First-principles data

DFT-r2SCAN gives tetragonal AcAu2Cd4 in P4_2/mnm a bulk modulus of 73 GPa.

r²SCAN+rVV10 predicts that SrGaGe2 in P-3m1 has an energy of formation of -0.47 eV/atom.